Simulation summary

## NbW2C3 in P-6m2, P3m1 order with 33% unlike pairs
PET-OMat-S (machine-learned potential) results
B_0: 257 GPa

## C2NbTa in P-6m2, hexagonal
SevenNet-0 (machine-learned potential) results
B_0: 239 GPa

## AlAs2Ga2Sb in P3m1, trigonal
PET-OMat-S (machine-learned potential) results
B_0: 55 GPa

## Ag2NiPt in P3m1, trigonal
SevenNet-0 (machine-learned potential) results
B_0: 144 GPa

## SnGeO4 in Cmmm
rigid-ion Morse (force field) results
B_0: 247 GPa

## Sb in Im-3m
MACE-MPA-0 (machine-learned potential) results
B_0: 64 GPa
observed: Sb (rhombohedral, R-3m): bulk modulus 38.2 GPa

## CdGeO4Zn in Pmma, orthorhombic
DFT-PBE results
B_0: 141 GPa

## Mg2STe in P3m1, trigonal
PET-MAD-S 1.6+D3(BJ) (machine-learned potential) results
B_0: 46 GPa

## N4Nb3Ta in P-6m2, hexagonal
PET-MAD-S 1.6 (machine-learned potential) results
B_0: 246 GPa

## SnTa3Te6 in P63/mcm, hexagonal
MACE-MPA-0 (machine-learned potential) results
B_0: 34 GPa

## 9R-barium metagermanate
MACE-MPA-0 (machine-learned potential) results
B_0: 102 GPa

## KSnF3 in Pm-3m
PET-OMat-S (machine-learned potential) results
B_0: 43 GPa